With r2SCAN, we obtain for MgMnPd2 (I4/mmm) a formation energy from the elements of -0.60 eV/atom.

With r2SCAN, we obtain for IrRu3V (P21/m) a formation energy from the elements of -0.17 eV/atom.